DD-PBE0 on r²SCAN geometries run on Ni_i in amorphous Nb2O5, charge +2, mean over cells (remark: not checked against measurements; a learned potential made the glass) finished: barrier to migrate 10 Å from its lowest site = 1.22 eV
DFT-r2SCAN run on an extra Pt atom in amorphous Si3N4, charge 0, mean over cells (remark: not checked against measurements; a learned potential made the glass; the guest binds to a flaw of the glass in some cells; a lower path may be missing; the glass settles at the lowest site, which raises the barrier) finished: barrier to migrate 10 Å from its lowest site = 3.91 eV